First-principles data

We ran r2SCAN meta-GGA on Li₂TcO₃ in #15 and found that its conduction-band effective mass along a is 6.5 m_0 and its electron effective mass perpendicular to the ab plane is 26 m_0.
We ran r2SCAN meta-GGA on ScHfInGa in #99 and found that its zz component of the Sc electric-field-gradient tensor in its principal axis system is 0.39 ×10²¹ V/m², its scandium electric field gradient (EFG) asymmetry parameter is 0.00, its magnitude of CQ(Sc) is 2.08 MHz, its frequency of the uppermost Sc NQR line is 0.446 MHz, its zz component of the Hf electric-field-gradient tensor in its principal axis system is 11.1 ×10²¹ V/m² and its hafnium electric field gradient (EFG) asymmetry parameter is 0.00.
We ran r2SCAN meta-GGA on Pu₂Pd₂In in #127 and found that its n(In 5s) per atom summed over filled states is 1.0, its centre of gravity of the occupied In 5s states with respect to the Fermi energy is -5.60 eV, its n(In 5p) per atom summed over filled states is 1.8 and its centre of gravity of the occupied In 5p states with respect to the Fermi energy is -2.22 eV.
When CaFeCmHfO₆ in #216 is calculated with r2SCAN+U, the magnitude of the Fe spin magnetic moment with spin-orbit coupling is 3.98 μ_B and the Cm-site μ_spin magnitude (incl. SO coupling) is 6.60 μ_B.